compound; symmetry; case; functional; net moment [μB per atom]
Rh₂SmGe₂; I4/mmm, #139; (100) surface, 8.2 Å slab; PBEsol; 1.15